- hexagonal titanium diboride, N_B, 1 out of 16: MACE-MPA-0 (machine-learned potential) substitution energy 1.49 eV